Calculated properties

MoP [P$\bar{6}$m2], Mn diffusion by exchange with a vacancy, on Mo's site, paired with a vacancy of Mo
functional: PBEsol on r2SCAN geometries
μ(Mn) in the lowest-energy state: 1.74 Bohr magnetons

Cu [Fm$\bar{3}$m], substitutional Mn-Mn pair on Cu sites, 108-site supercell, 2.58 Å apart, on lattice sites 2.53 Å apart, sharing 4 host neighbours, antiparallel moments
functional: DFT (r2SCAN)
local magnetic moment on Mn: 3.88 Bohr magnetons